Calculated properties

When CoNiO$_3$ (R3, No. 146) is calculated with r2SCAN+U, the bulk modulus is 228 GPa.
When Pd$_2$Mn (P-3m1, No. 164) is calculated with r2SCAN meta-GGA, the bulk modulus is 148 GPa.
We ran r2SCAN+U on NaCrTiO4 (Pnma) and found that its bulk modulus is 156 GPa.
We ran r2SCAN meta-GGA on BeO (F-43m) and found that its bulk modulus is 225 GPa. As measured, BeO (P63mc) has a bulk modulus of 228 GPa.
When FeLiP$_2$O$_7$ (P-1, No. 2) is calculated with r2SCAN+U, the bulk modulus is 78 GPa.
We ran r2SCAN meta-GGA on GaCr$_4$LiC$_2$ (Pmma, No. 51) and found that its bulk modulus is 111 GPa.
When Ru$_2$Co$_{15}$Lu$_2$ (R-3m, No. 166) is calculated with DFT (PBEsol), the bulk modulus is 196 GPa.
We ran r2SCAN meta-GGA on AlSc$_3$N$_4$ (R-3m, No. 166) and found that its bulk modulus is 224 GPa.
When FeInO3 (R32) is calculated with r2SCAN meta-GGA, the bulk modulus is 193 GPa.
We ran r2SCAN+rVV10 on Fe$_2$Zn$_5$Cd$_2$S$_{10}$ (Pma2, No. 28) and found that its bulk modulus is 60 GPa.
When SrFe2O4 (P21) is calculated with r2SCAN+U, the bulk modulus is 62 GPa.
When V$_7$Ba$_8$O$_{22}$ (C2/m, No. 12) is calculated with r2SCAN+U, the bulk modulus is 96 GPa.
When Mn$_3$Zn$_2$O$_8$ (P4$_3$32, No. 212) is calculated with r2SCAN+U, the bulk modulus is 160 GPa.
We ran r2SCAN meta-GGA on AuCu$_5$Li$_6$As$_2$OCl$_2$ (P4/mmm, No. 123) and found that its bulk modulus is 52 GPa.
We ran r2SCAN meta-GGA on W$_2$NbAl$_6$O$_9$ (P-3, No. 147) (spin-restricted) and found that its bulk modulus is 238 GPa.
When Al$_5$Os$_8$Re$_2$Ta$_5$ (P4/mmm, No. 123) is calculated with r2SCAN meta-GGA, the bulk modulus is 276 GPa.